[GGA-PBEsol] CdCu6Si [P-6m2]: E_form = -0.01 eV atom⁻¹
[PET-MAD-S 1.6 (machine-learned potential)] Ca3SiF2 [Cmcm]: E_form = -2.32 eV atom⁻¹